First-principles data

rhombohedral CoIrZr$_2$ (R$\bar{3}$m, rhombohedral) (shear strain of +0.75% between the [110] and [001] directions) was studied in HSE06 hybrid DFT, where its density of electronic states g(E) within roughly 0.4 eV on either side of the Fermi level equals 0.336 states/eV per atom and its maximum spin magnetic moment on a single atom equals 1.851 Bohr magnetons. Within r2SCAN meta-GGA, tetragonal AuNi$_2$Pd$_9$ (P4/mmm, tetragonal) (at 6 gigapascals) is found to have a density of electronic states g(E) within roughly 0.4 eV on either side of the Fermi level of 1.165 states/eV per atom, a spin polarization around the Fermi energy of -47.32 % and a maximum spin magnetic moment on a single atom of 1.022 Bohr magnetons. Within optB88-vdW, cubic Au$_2$In$_3$Zn (Pn$\bar{3}$m, cubic) is found to have a density of electronic states g(E) within roughly 0.4 eV on either side of the Fermi level of 0.366 states/eV per atom. orthorhombic AsTi$_2$ (Pnma, orthorhombic) (in the unit cell of Ti$_2$P) was studied in MS0, where its density of electronic states g(E) within roughly 0.4 eV on either side of the Fermi level equals 0.692 states/eV per atom. Within r2SCAN meta-GGA, tetragonal O$_3$SrTa (I4/mcm, tetragonal) is found to have a density of electronic states g(E) within roughly 0.4 eV on either side of the Fermi level of 0.238 states/eV per atom. Within HSE06 hybrid DFT, tetragonal Cr$_2$Pd$_9$Ti (P4/mmm, tetragonal) is found to have a density of electronic states g(E) within roughly 0.4 eV on either side of the Fermi level of 0.517 states/eV per atom, a spin polarization around the Fermi energy of 15.39 % and a maximum spin magnetic moment on a single atom of 3.639 Bohr magnetons. Zr3Bi2Sb (Cmcm) (-1.5% uniaxial strain along [010]) was studied in DFT (PBEsol), where its density of electronic states g(E) within roughly 0.4 eV on either side of the Fermi level equals 0.631 states/eV per atom, its E$_{strain}$ equals 3.001 meV per atom and its longitudinal stress in uniaxial tension (+) or compression (−) equals -2.695 GPa. Within TM, trigonal Co$_8$GaNiTa$_2$ (P3m1, trigonal) is found to have a density of electronic states g(E) within roughly 0.4 eV on either side of the Fermi level of 1.213 states/eV per atom, a spin polarization around the Fermi energy of -29.04 % and a maximum spin magnetic moment on a single atom of 1.568 Bohr magnetons. Within HSE06 hybrid DFT, hexagonal CrN$_6$NbW$_4$ (P$\bar{6}$m2, hexagonal) (ferromagnetic (0001) planes stacked antiferromagnetically) is found to have a density of electronic states g(E) within roughly 0.4 eV on either side of the Fermi level of 0.338 states/eV per atom and a maximum spin magnetic moment on a single atom of 3.744 Bohr magnetons. hexagonal OSb$_3$Te$_3$ (P6$_3$/m, hexagonal) (in the unit cell of Sb$_3$Se$_3$O) was studied in r2SCAN meta-GGA (remark: doubtful), where its density of electronic states g(E) within roughly 0.4 eV on either side of the Fermi level equals 0.338 states/eV per atom. triclinic Cu$_8$PbPt$_6$Sn (P$\bar{1}$, triclinic) (biaxially strained by -1.5% in the (001) plane, cell otherwise fixed) was studied in r2SCAN meta-GGA, where its density of electronic states g(E) within roughly 0.4 eV on either side of the Fermi level equals 0.314 states/eV per atom, its E$_{strain}$ equals 8.044 meV per atom and its avg. in-plane stress (+ = tension) equals -6.251 GPa. orthorhombic lanthanum cuprate (Cmce, orthorhombic) was studied in MVS, where its density of electronic states g(E) within roughly 0.4 eV on either side of the Fermi level equals 0.150 states/eV per atom. tetragonal CaMoO$_3$ (I4/mcm, tetragonal) (in the unit cell of SrMoO$_3$) was studied in HSE06 hybrid DFT, where its density of electronic states g(E) within roughly 0.4 eV on either side of the Fermi level equals 0.344 states/eV per atom. trigonal FeMn$_2$Ni$_9$ (P$\bar{3}$m1, trigonal) was studied in r2SCAN+rVV10, where its density of electronic states g(E) within roughly 0.4 eV on either side of the Fermi level equals 0.508 states/eV per atom, its spin polarization around the Fermi energy equals -35.47 % and its maximum spin magnetic moment on a single atom equals 3.598 Bohr magnetons. Within DFT-LDA, orthorhombic CrHf$_2$MnZr$_2$ (Cmcm, orthorhombic) is found to have a density of electronic states g(E) within roughly 0.4 eV on either side of the Fermi level of 1.149 states/eV per atom. Within HSE06 hybrid DFT, rhombohedral BaCa$_3$Cu$_2$Rh$_6$ (R3m, rhombohedral) (under uniaxial strain of -3.6% in the [0001] direction, other dimensions fixed) is found to have a density of electronic states g(E) within roughly 0.4 eV on either side of the Fermi level of 0.575 states/eV per atom, an E$_{strain}$ of 12.63 meV per atom and a longitudinal stress in uniaxial tension (+) or compression (−) of -6.579 GPa. Within DFT (PBEsol), trigonal AlCo$_7$MoTa$_3$ (P3m1, trigonal) is found to have a density of electronic states g(E) within roughly 0.4 eV on either side of the Fermi level of 1.080 states/eV per atom, a spin polarization around the Fermi energy of -2.22 % and a maximum spin magnetic moment on a single atom of 0.168 Bohr magnetons. Within r2SCAN meta-GGA, tetragonal CFe$_7$InN (P4/nmm, tetragonal) is found to have a density of electronic states g(E) within roughly 0.4 eV on either side of the Fermi level of 0.697 states/eV per atom, a spin polarization around the Fermi energy of -60.80 % and a maximum spin magnetic moment on a single atom of 3.165 Bohr magnetons. orthorhombic AlCoPtRh (Pmmm, orthorhombic) (two-up, one-down spin sequence) was studied in vdW-DF2 (remark: doubtful: it relaxed to a cell whose proportions differ from the given one's by over 8%), where its density of electronic states g(E) within roughly 0.4 eV on either side of the Fermi level equals 1.099 states/eV per atom, its spin polarization around the Fermi energy equals -17.98 %, its maximum spin magnetic moment on a single atom equals 1.755 Bohr magnetons and its energy relative to the state initialized with parallel spins equals -2.590 meV per Co atom. Within rSCAN, trigonal Hf$_2$MoS$_8$Ta (P3m1, trigonal) is found to have a density of electronic states g(E) within roughly 0.4 eV on either side of the Fermi level of 0.332 states/eV per atom. rhombohedral Cr$_3$Mo$_3$Sn$_2$ (R$\bar{3}$, rhombohedral) was studied in DFT (PBEsol), where its density of electronic states g(E) within roughly 0.4 eV on either side of the Fermi level equals 0.807 states/eV per atom, its Voigt–Reuss–Hill shear modulus equals 103.6 GPa, its polycrystalline Young's modulus (Hill) equals 269.2 GPa, its c$_{11}$ equals 356.8 GPa, its c$_{12}$ equals 151.1 GPa and its c$_{13}$ equals 164.8 GPa. tetragonal Pu$_5$Si$_3$ (I4/mcm, tetragonal) was studied in r2SCAN meta-GGA, where its density of electronic states g(E) within roughly 0.4 eV on either side of the Fermi level equals 1.449 states/eV per atom, its spin polarization around the Fermi energy equals 90.83 % and its maximum spin magnetic moment on a single atom equals 5.138 Bohr magnetons. rhombohedral GaLaY$_3$Zn$_3$ (R3m, rhombohedral) (25% unlike-species pairs, R3m ordering) was studied in DFT (PBEsol), where its density of electronic states g(E) within roughly 0.4 eV on either side of the Fermi level equals 0.836 states/eV per atom and its E$_{rel}$ (reference: R3m ordering, 50% unlike pairs) equals -6.397 meV per atom. Within r2SCAN meta-GGA, orthorhombic Mn$_3$Zn$_{11}$ (Immm, orthorhombic) (under biaxial strain of -1% in the (001) plane) is found to have a density of electronic states g(E) within roughly 0.4 eV on either side of the Fermi level of 0.345 states/eV per atom, a spin polarization around the Fermi energy of -35.99 % and a maximum spin magnetic moment on a single atom of 3.869 Bohr magnetons.